DFT results

We ran PBEsol+D3(BJ) on In₄As₃Sb (P3m1, No. 156) and found that its heat of formation is -0.06 eV/atom.